Computed values

Calculations on a palladium atom occupying a zinc lattice site (PdZn) in wurtzite zinc oxide (P6₃mc, hexagonal) (charge -1, spin 1/2, about Cs symmetry, nucleus: Zn with 4 O at 1.95 to 1.98 Å, 2.96 Å from the atom with the most spin, mean of 2 alike) with r²SCAN on HSE06 geometries yield a C_Q(⁶⁷Zn) of -6.50 MHz and a ∫(ρ↑ − ρ↓) dV over the atom's Voronoi cell of 0.010 electrons.